Task: estimate the transition-state theory on rev-vdW-DF2//r2SCAN+rVV10 result for the reaction Mo(C6H6)2 → Mo(C6H6)* + C6H6 on amorphous Al2O3 with 7.2 OH per nm² (1.11 nm² cell, gas at 10 Pa) (remark: this method missed its lab check on sticking probabilities; a higher saddle may lie on the way; a lower path may exist; a structure isn't fully relaxed; an upper limit; one patch of a glass that a learned potential made; the slab has a lower form).
Answer: log10 of the reaction probability at 250 °C -13.8

Q: What does transition-state theory on r2SCAN+rVV10 give for the reaction MoCl5 → MoCl4* + Cl* at a full inhibitor layer of N,N-dimethylaniline (bound by PhNMe2 → C8H10N* + ½ H2; 2.0 per nm²), less one molecule per cell, on clean Mo(110) (1.54 nm² supercell, gas pressure 10 Pa) (remark: not checked against measurements; an upper limit; with estimated vibrations)?
A: The log10 of the reaction probability at 400 °C is 0.0.

Task: estimate the transition-state theory on optB88-vdW//r2SCAN+rVV10 result for the reaction Hf(NO3)4 → HfN4O12* (with its ring open) at a full inhibitor layer of butanethiol (bound by BuSH → C4H9* + S* + ½ H2; 2.7 per nm²) on clean W(110) (1.48 nm² supercell, gas pressure 10 Pa) (remark: not checked against measurements; an upper limit; with estimated vibrations).
Answer: log10 of the reaction probability at 250 °C 0.0

Q: What does transition-state theory with Eckart tunneling on ωB97M-V//ωB97X-D3(BJ) give for MoO2I2 + H2 → MoH(O)(OH)I2 (addition, gas phase) (remark: not checked against measurements; may be far slower at low pressure)?
A: The log10 of the reaction efficiency k/k_coll at 100 °C in the high-pressure limit is -26.2, the log10 of the reaction efficiency k/k_coll at 200 °C in the high-pressure limit is -21.7, the log10 of the reaction efficiency k/k_coll at 300 °C in the high-pressure limit is -18.6 and the log10 of the reaction efficiency k/k_coll at 400 °C in the high-pressure limit is -16.3.